[SOGGA] Ti2ZnN MAX phase, nitrogen-site carbon, 1 in 8: density of states within about 0.4 eV of the Fermi level = 0.563 states/eV per atom
[r2SCAN+SOC] (1 0 0)-oriented Au3Ag7 surface (C2/m, No. 12), 14.4 Å film: density of states within about 0.2 eV of the Fermi level = 0.307 states/eV per atom
[r²SCAN] SrNi2V2O8 (R-3, No. 148), neutral vanadium vacancy, 52-atom cell, from the pure elements: formation energy = 11.92 eV
[r2SCAN+D3(BJ)-ATM] NbSe2Br2 (C2/m, No. 12), nanosheet, 1 layer (remark: doubtful): hole mass (harmonic mean over directions) = 3.555 m_e
[HISS+SOC] In5P3Sb2 (C2): calculated smallest direct gap = 0.969 eV, hole mass (harmonic mean over directions) = 0.134 m_e
[MACE-MPA-0 (machine-learned potential)] HfAu4Hg (C2/m) (remark: doubtful: it relaxed to a cell whose proportions differ from the given one's by over 8%): bulk modulus = 98 GPa
[PBEsol] Co2AlGe (Fm-3m, No. 225), aluminum-site silicon, 1 in 8: density of states within about 0.4 eV of the Fermi level = 0.494 states/eV per atom, spin polarisation near the Fermi level = 7.69 %, net spin moment of the cell = 10.23 μB, largest spin moment on one atom = 0.694 μB
[HSE06] Al7P4As3 (R3), Si substituting for P (site 2 of 2), 1 in 12 (remark: doubtful: it includes the strain energy of another functional's geometry): substitution energy = 3.13 eV